| Crystal | Space group | Method | Volume [Å³/atom] |
|---|---|---|---|
| LaNiSb | F-43m | r2SCAN | 24 |